DFT results

Q: What does DFT (r2SCAN) give for Mo migration by the vacancy mechanism in NiAl [Pm-3m] (on Ni's site, paired with a vacancy of Ni)?
A: The magnetic moment of Mo at the transition state is 0.0 μB, the defect relaxation volume in the saddle-point configuration is 11.5 Å3, the shortest Mo-Al interatomic distance at the saddle point is 2.52 Å and the shortest Mo-Ni interatomic distance at the saddle point is 2.83 Å.

Q: What does RPBE on rescaled PBEsol geometries give for the solute Mo on the (111) surface of copper [Fm$\bar{3}$m] (unreconstructed vicinal (557), A-type steps, 12.4 Å terraces, Mo substituting for a mid-terrace surface Cu atom, one per 7.6 Å of step length) (remark: relaxed with another moment than this method's)?
A: The local magnetic moment on Mo is 1.7 μB.